Calculated properties

We ran HSE06 ΔSCF on r2SCAN geometries on an O atom (of a hydroxyl; neighbours Ga at 1.91 Å (which has 4 O), Ga at 2.12 Å (5 O); H at 0.967 Å; 0.97 Å from the defect) at interstitial H (charge -1; as a hydroxyl; nearest metals Ga at 2.6 Å, Ga at 2.7 Å, In at 2.9 Å, Ga at 3.0 Å and Ga at 3.4 Å) in amorphous InGaZnO4 (remark: a learned potential made the glass; metals trap two of the electrons, and in HSE06 such forms are almost never as stable as charge +1; includes a lasting rearrangement of the glass; without the cell's charged background, about 0.2 eV higher per unit of positive charge) and found that its O 1s BE shift vs. mean O BE of the defect-free film is 1.34 eV.

When an O atom (bonded to 2 Si at 1.60 to 1.62 Å with an angle of 163°; 2.7 Å from the defect's centre; 3.8 Å into the amorphous SiO2 from the interface) at a Si dangling bond (backed by three O) with added CH3 (charge 0; 2.8 Å into the amorphous SiO2 from the interface) in a stack of SiO2 layer on the (001) surface of silicon is calculated with r2SCAN ΔSCF on HSE06 geometries (remark: atoms' shifts narrowly missed their lab check; one small model of the interface), the O 1s core-electron binding energy shift (ΔCEBE), zeroed at the interior average of the amorphous SiO2 film without the defect is -0.35 eV.

We ran PBEsol ΔSCF on r2SCAN+rVV10 geometries on an O atom (bonded to C and Si, and to Ti of the surface; O-C 1.43 Å, O-Si 1.70 Å, O-surface Ti 2.21 Å) of intact adsorbed Si(OEt)4 on clean TiN(100) (θ = 0.86 nm⁻²) (remark: not checked against measurements; the hole is probably overscreened in this small cell) and found that its core-level O 1s binding-energy shift (relative to O bonded to C and Si in gaseous Si(OEt)4, after adding the adsorbate-free surface's work function) is -1.35 eV.

We ran LAK ΔSCF on r2SCAN geometries on an O atom (neighbours Ga at 1.94 Å (which has 5 O), In at 2.04 Å (6 O), In at 2.09 Å (5 O); 2.55 Å from the defect) at interstitial H (charge -1; as H on metal; nearest metals In at 1.8 Å, In at 1.9 Å, In at 2.8 Å, Ga at 3.1 Å and In at 3.5 Å) in amorphous 5:1:6 indium-gallium-zinc oxide (remark: not checked against measurements; a learned potential made the glass; usually not the lowest form at this charge; includes a lasting rearrangement of the glass; without the cell's charged background, about 0.2 eV higher per unit of positive charge) and found that its O 1s BE shift vs. mean O BE of the defect-free film is -0.78 eV.

When an O atom (bonded to C and Si, and to Si of the surface) of intact adsorbed SiPh(OMe)3 on dehydrated amorphous SiO2 with strained, exposed Si sites and 1.4 free OH/nm² (θ = 0.69 nm⁻²) is calculated with PBEsol ΔSCF on r2SCAN+rVV10 geometries (remark: not checked against measurements; one small patch, and a learned potential made the glass; the surface is metastable, as it has a lower form; at best metastable, as a reacted form is lower), the core-level O 1s binding-energy shift (relative to O bonded to C and Si in gaseous SiPh(OMe)3) is 2.08 eV.

When an O atom (neighbours Ga at 1.86 Å (which has 4 O), Ga at 1.89 Å (4 O), Ga at 1.98 Å (3 O); 3.29 Å from the defect) at an O vacancy (charge 0; the missing O was bonded to 2 In, 1 Ga and 1 Zn; nearest metals In at 1.7 Å, Ga at 1.8 Å, In at 2.7 Å, Zn at 2.7 Å and Ga at 3.6 Å) in amorphous In-Ga-Zn oxide (In:Ga:Zn = 3:1:2) is calculated with LAK ΔSCF on r2SCAN geometries (remark: not checked against measurements; a learned potential made the glass), the O 1s BE shift vs. mean O BE of the defect-free film is 0.72 eV.

When an O atom (of a hydroxyl; neighbours In at 2.14 Å (which has 5 O), In at 2.17 Å (6 O); H at 0.966 Å; 0.97 Å from the defect) at interstitial H (charge +1; as a hydroxyl; nearest metals In at 2.8 Å, Zn at 2.8 Å, In at 2.9 Å, Ga at 3.4 Å and In at 3.7 Å) in amorphous In-Ga-Zn oxide (In:Ga:Zn = 10:1:1) is calculated with LAK ΔSCF on r2SCAN geometries (remark: a learned potential made the glass; includes a lasting rearrangement of the glass; without the cell's charged background, about 0.2 eV higher per unit of positive charge), the O 1s BE shift vs. mean O BE of the defect-free film is 1.51 eV.

When an O atom (neighbours Ga at 1.94 Å (which has 5 O), In at 2.14 Å (6 O), Zn at 2.14 Å (4 O), In at 2.17 Å (6 O); 4.0 Å from the defect) at an O vacancy holding one H (charge +1; as H on metal; the missing O was bonded to 2 Ga and 1 Zn; nearest metals Ga at 1.7 Å, Ga at 1.7 Å, Zn at 2.6 Å, Ga at 3.5 Å and Zn at 3.5 Å) in amorphous 2:3:1 indium-gallium-zinc oxide is calculated with HSE06 ΔSCF on r2SCAN geometries (remark: not checked against measurements; a learned potential made the glass; includes a lasting rearrangement of the glass; without the cell's charged background, about 0.2 eV higher per unit of positive charge), the O 1s BE shift vs. mean O BE of the defect-free film is -0.08 eV.

We ran r2SCAN ΔSCF on r2SCAN+rVV10 geometries on an O atom (in C5H7O2; bonded to C, and to Y of the surface; accepting an H bond from O) of reacted acetylacetone (enol) (split into C5H7O2 (on Y) and H (on O)) on OH-terminated bixbyite Y2O3(111) with a bridging OH density of 3.1 nm⁻² (θ = 0.52 nm⁻²) (remark: not checked against measurements; other products may be lower) and found that its O 1s binding energy shift relative to O bonded to C in gas-phase acetylacetone is -1.48 eV, its initial-state part of the O 1s shift (relative to O bonded to C in gaseous Hacac) is -0.24 eV and its final-state (screening) contribution to the O 1s core-level binding-energy shift relative to O bonded to C in gaseous Hacac is -1.24 eV.

When the complex formed by a Si-on-Hf antisite and a Si-on-Hf antisite (SiHf–SiHf) in HfSiO4 [I41/amd, tetragonal] (charge 0, atom: O with 1 Si at 1.60 Å and 1 Hf at 2.10 Å, 2.7 Å from the defect) is calculated with HSE06 ΔSCF on r2SCAN geometries (remark: such values missed their lab check), the change in oxygen 1s binding energy from its perfect-crystal value is -1.33 eV.

When an O atom (bonded to 1 Si at 1.64 Å, 1 Hf at 2.16 Å and 1 Zr at 2.21 Å; 3.0 Å from the defect's centre; 0.1 Å into the orthorhombic Hf0.5Zr0.5O2 from the interface) at an O vacancy with added H (charge +1; 0.8 Å into the orthorhombic Hf0.5Zr0.5O2 from the interface) in a stack of o-Hf0.5Zr0.5O2(100)/a-SiO2 heterostructure is calculated with r2SCAN ΔSCF on HSE06 geometries (remark: atoms' shifts narrowly missed their lab check; one small model of the interface; the alloy is an ordered stand-in), the O 1s BE shift vs. the same atom without the defect is 0.34 eV.

When an O atom (bonded to 3 Hf at 2.04 to 2.13 Å; 2.0 Å from the defect's centre; 3.5 Å into the amorphous HfO2 from the electrode's outer plane) at interstitial H (1.6 Å into the amorphous HfO2 from the electrode's outer plane) in a stack of a-HfO2 between two TiN(001) contacts is calculated with LAK ΔSCF on r2SCAN geometries (remark: atoms' shifts narrowly missed their lab check; one small model of the interface; the stack has a lower, rebuilt form; includes a wider rearrangement of the stack; atoms move off their sites; the shift's zero is unsure by a few tenths of an eV), the O 1s core-level shift relative to the mean binding energy 3 to 5.5 Å from the metal in defect-free amorphous HfO2 is -0.34 eV.

When an O atom (bonded to S; one of 2 alike) of gaseous sulfur dioxide (SO2) (single molecule in vacuum) is calculated with CCSD(T) with a fixed core hole on r2SCAN+rVV10 geometries, the ΔBE(O 1s) vs. gas-phase H2O (reference O bonded to 2 H) is -0.09 eV.

When an O atom (bonded to H and C, and to In of the surface; donating an H bond to O) of intact adsorbed MeOH on clean bixbyite In2O3(111) surface (θ = 0.56 nm⁻²) is calculated with HSE06 ΔSCF on r2SCAN+rVV10 geometries (remark: not checked against measurements), the O 1s core-electron binding energy shift (ΔCEBE) relative to O bonded to H and C in an isolated methanol molecule is -0.83 eV.

When an O atom (in C3H10NOSn; bonded to H and Sn, and to Zn of the surface) of the adsorbed product of the step O-SnMe(NMe2)2* + H2O → O-SnMe(NMe2)(OH)* + HNMe2 (earlier: SnMe(NMe2)3 binds at O-H and loses NMe2 as HNMe2) on hydroxylated (0001) surface of wurtzite ZnO with 5.6 bridging OH groups per nm² (θ = 0.92 nm⁻²) is calculated with PBEsol ΔSCF on r2SCAN+rVV10 geometries (remark: not checked against measurements; the slab has an unscreened polarization field; the product may have lower forms), the ΔBE(O 1s) vs. gas-phase H2O (reference O bonded to 2 H) is -5.23 eV.

We ran r2SCAN ΔSCF on an O atom (of a hydroxyl; neighbours Zn at 2.03 Å (which has 4 O), Zn at 2.07 Å (5 O), Zn at 2.24 Å (4 O); H at 0.993 Å; 0.99 Å from the defect) at interstitial H (charge -1; as a hydroxyl; nearest metals Zn at 2.2 Å, Zn at 2.3 Å, Zn at 2.3 Å, Zn at 2.4 Å and Zn at 2.5 Å) in amorphous Ga-Zn oxide (Ga:Zn = 1:5) (remark: a learned potential made the glass; it may ionize in a larger cell; metals trap two of the electrons, and in HSE06 such forms are almost never as stable as charge +1; without the cell's charged background, about 0.2 eV higher per unit of positive charge) and found that its O 1s BE shift vs. mean O BE of the defect-free film is 0.74 eV.

We ran r2SCAN ΔSCF on an O atom (of a hydroxyl; neighbours In at 2.24 Å (which has 6 O), In at 2.30 Å (6 O), In at 2.32 Å (5 O); H at 0.973 Å; 0.97 Å from the defect) at interstitial H (charge -1; as a hydroxyl; nearest metals In at 2.6 Å, In at 3.0 Å, In at 3.0 Å, In at 3.3 Å and In at 3.3 Å) in In-Zn-O in the amorphous phase (In:Zn at. ratio 5:1) (remark: a learned potential made the glass; the structure isn't a minimum in HSE06; it may ionize in a larger cell; metals trap two of the electrons, and in HSE06 such forms are almost never as stable as charge +1; includes a lasting rearrangement of the glass; without the cell's charged background, about 0.2 eV higher per unit of positive charge) and found that its O 1s BE shift vs. mean O BE of the defect-free film is 1.89 eV.

We ran HSE06 ΔSCF on an O atom (bonded to 1 In at 2.02 Å and 2 Hf at 2.11 to 2.12 Å; 2.4 Å from the defect's centre; 0.3 Å into the amorphous In3GaZn2O8 from the interface) at an O vacancy (charge 0; 0.7 Å into the amorphous In3GaZn2O8 from the interface) in a stack of amorphous HfO2 on amorphous In3GaZn2O8 (remark: atoms' shifts narrowly missed their lab check; one small model of the interface) and found that its O 1s BE shift vs. the same atom without the defect is 0.16 eV.

We ran PBEsol ΔSCF on HSE06 geometries on an O atom (bonded to 2 Si at 1.62 Å with an angle of 125°; 2.6 Å from the defect's centre; 1.3 Å into the amorphous SiO2 from the interface) at interstitial H (charge -1; 3.8 Å into the amorphous SiO2 from the interface) in a stack of a-Al2O3-coated a-SiO2 (remark: atoms' shifts narrowly missed their lab check; one small model of the interface; atoms move off their sites) and found that its O 1s BE shift vs. the same atom without the defect is -1.00 eV, its initial-state term of ΔE_B(O 1s) relative to the same atom in the defect-free model is -0.88 eV and its O 1s ΔBE, final-state part (with defect minus without, same atom) is -0.12 eV.

When the complex formed by a Sr-on-Hf substitution and a W-on-Hf substitution (SrHf–WHf) in monoclinic HfO2 [P21/c, monoclinic] (charge 0, atom: O with 1 W at 1.83 Å, 1 Hf at 2.21 Å and 1 Sr at 2.49 Å, 1.8 Å from the defect) is calculated with HSE06 ΔSCF on r2SCAN geometries (remark: such values missed their lab check), the O 1s XPS chemical shift vs. the equivalent site in the defect-free crystal is 0.68 eV and the O 1s core-level binding energy shift relative to the average over O sites in the perfect crystal is 0.42 eV.

When Al on Zr's site next to Ta on Zr's site in monoclinic ZrO2 [P21/c] (charge 0, atom: O with 1 Al at 2.02 Å, 1 Ta at 2.05 Å and 1 Zr at 2.15 Å, 2.0 Å from the defect) is calculated with HSE06 ΔSCF on r2SCAN geometries (remark: such values missed their lab check), the O 1s XPS chemical shift vs. the equivalent site in the defect-free crystal is 0.06 eV and the O 1s core-level binding energy shift relative to the average over O sites in the perfect crystal is -0.19 eV.

When an O atom (neighbours Ga at 1.80 Å (which has 4 O), Zn at 1.88 Å (4 O), Zn at 2.03 Å (5 O); 2.35 Å from the defect) at interstitial H (charge -1; as H on metal; nearest metals Ga at 1.6 Å, Zn at 1.7 Å, Zn at 2.8 Å, Ga at 3.1 Å and Zn at 3.4 Å) in amorphous Ga-Zn oxide (Ga:Zn = 1:2) is calculated with LAK ΔSCF on r2SCAN geometries (remark: not checked against measurements; a learned potential made the glass; usually not the lowest form at this charge; includes a lasting rearrangement of the glass; without the cell's charged background, about 0.2 eV higher per unit of positive charge), the O 1s BE shift vs. mean O BE of the defect-free film is -0.61 eV.

We ran LAK ΔSCF on r2SCAN geometries on an O atom (bonded to 3 Al at 1.70 to 1.86 Å; 2.7 Å from the defect's centre; 3.3 Å into the amorphous Al2O3 from the electrode's outer plane) at interstitial O (1.4 Å outside the electrode's outer plane) in a stack of amorphous Al2O3 between W(110) electrodes with 6.2 more O per nm² (remark: atoms' shifts narrowly missed their lab check; one small model of the interface; the stack has a lower, rebuilt form) and found that its O 1s BE shift vs. the same atom without the defect is -0.34 eV.

When an O atom (of a hydroxyl; neighbours Ga at 1.93 Å (which has 3 O), In at 2.27 Å (6 O), Zn at 2.28 Å (5 O); H at 1.004 Å; 1.0 Å from the defect) at interstitial H (charge -1; as a hydroxyl; nearest metals Zn at 2.5 Å, In at 2.6 Å, In at 2.6 Å, Ga at 2.6 Å and In at 2.9 Å) in amorphous 3:1:1 indium-gallium-zinc oxide is calculated with HSE06 ΔSCF on r2SCAN geometries (remark: a learned potential made the glass; metals trap two of the electrons, and in HSE06 such forms are almost never as stable as charge +1; includes a lasting rearrangement of the glass; without the cell's charged background, about 0.2 eV higher per unit of positive charge), the O 1s BE shift vs. mean O BE of the defect-free film is 0.80 eV.